DFT results

compound, case, method, remark, initial-state O 1s binding-energy shift (relative to its element's mean in the defect-free film) [eV], initial-state O 1s binding-energy shift (relative to the same atom without the defect) [eV]
glassy Ga₂O₃, "O atom (bonded to 3 Ga; 3.27 Å from the defect) at an O vacancy (charge +2; the missing O was bonded to 3 Ga; nearest metals Ga at 1.9 Å, Ga at 2.1 Å, Ga at 2.4 Å, Ga at 3.5 Å and Ga at 3.5 Å)", DFT (r2SCAN), "not checked against measurements; a learned potential made the glass; without the cell's charged background, about 0.2 eV higher per unit of positive charge; with the core hole its sign may differ", 0.10, 0.22
amorphous In-Zn-O with In:Zn = 5:1, "O atom (bonded to 3 In and 1 Zn; 3.29 Å from the defect) at an O vacancy (charge +2; the missing O was bonded to 4 In; nearest metals In at 2.3 Å, In at 2.7 Å, In at 2.7 Å, In at 2.8 Å and In at 3.4 Å)", DFT (r2SCAN), "not checked against measurements; a learned potential made the glass; without the cell's charged background, about 0.2 eV higher per unit of positive charge; with the core hole its sign may differ", 0.32, 0.17
amorphous In-Ga-O with In:Ga = 1:5, "O atom (bonded to 1 In and 2 Ga; 3.89 Å from the defect) at interstitial H (charge +1; as a hydroxyl; nearest metals Ga at 2.4 Å, In at 2.6 Å, Ga at 2.7 Å, Ga at 2.9 Å and Ga at 3.0 Å)", DFT (r2SCAN), "not checked against measurements; a learned potential made the glass; without the cell's charged background, about 0.2 eV higher per unit of positive charge; with the core hole its sign may differ", 0.52, 0.07
amorphous oxide with a metal composition of In:Ga:Zn = 3:1:1, "O atom (of a hydroxyl; neighbours Zn at 2.01 Å (which has 4 O), In at 2.12 Å (4 O), Zn at 2.18 Å (5 O); H at 1.013 Å; 1.01 Å from the defect) at interstitial H (charge -1; as a hydroxyl; nearest metals In at 2.3 Å, Zn at 2.3 Å, Zn at 2.6 Å, In at 2.7 Å and In at 2.8 Å)", DFT (r2SCAN), "not checked against measurements; a learned potential made the glass; it may ionize in a larger cell; metals trap two of the electrons, and in HSE06 such forms are almost never as stable as charge +1; without the cell's charged background, about 0.2 eV higher per unit of positive charge; with the core hole its sign may differ", 1.02, 1.10